Calculated properties

* TiFeSb in F-43m, double counting: fixed, kelvin: 600: PBEsol+DMFT at 600 K with a fixed double counting magnetic ions' share of the states at the poorer edge of the gap by DMFT, taken as 0 if there is no gap or a wide band sets it 0.0 %
* VRh in Cmmm, double counting: fixed, kelvin: 600: PBEsol+DMFT at 600 K with a fixed double counting magnetic ions' share of the states at the poorer edge of the gap by DMFT, taken as 0 if there is no gap or a wide band sets it 0.0 %